Computed values

1. La2Pd4Ga3Si [C222], neutral Pd vacancy (site 3 of 3), 30-atom cell, from the pure elements: PBEsol energy of formation 1.95 eV
2. Sr2P (strontium phosphide) [Fd-3m]: PBEsol lowest ω_opt(Γ) (< 0 if imaginary) 56.95 cm-1
3. PbZnTe2 (lead zinc telluride) [R3m]: rVV10 hole conductivity effective mass (directional harmonic mean) 0.342 m0, G_VRH 9.93 GPa, modulus of elasticity (Hill average) 26.15 GPa, second-order elastic constant C11 51.53 GPa, second-order elastic constant C12 19.97 GPa
4. CoSb2O3Br2 [P-1], freestanding sheet, layer count 2: vdW-DF2 (remark: not the ground state) E_vac − E_CBM 4.92 eV
5. Cs2IrCl4Br2 [I4/mmm], (100) face, 7.4 Å thick film: LDA (remark: doubtful: it includes the strain energy of another functional's geometry) specific surface energy 0.21 J m⁻²
6. tetradymite-type Sb2SeTe2 [R-3m], Mo substituting for Sb, 1 in 14: r²SCAN net spin magnetization integrated over the cell 3 μB, largest local magnetic moment (spin contribution) 2.240 μB
7. TaNbNi [Fddd], (010) surface, 4.2 Å film: PBEsol workfunction 4.14 eV
8. Pt9Sn2Bi intermetallic [P4/mmm]: HSE06 electronic density of states near the Fermi level (within about 0.4 eV) 0.303 states/eV per atom
9. MgYAl4 intermetallic [P-3m1], tin-on-magnesium substitution, substituted fraction x = 1/6: HSE06 (remark: doubtful: it includes the strain energy of another functional's geometry) substitution energy E_sub 0.46 eV
10. Co3Ag2PdSb6 [R-3]: r2SCAN+rVV10 computed bandgap 0.00 eV
11. Cr3N2 (chromium nitride) [C2/m], oxygen-on-nitrogen substitution (site 2 of 3), substituted fraction x = 1/18: r²SCAN electronic density of states near the Fermi level (within about 0.4 eV) 0.776 states/eV per atom
12. La2Pd6P [R-3m], (0001) surface, 5.7 Å film: PBEsol workfunction 4.43 eV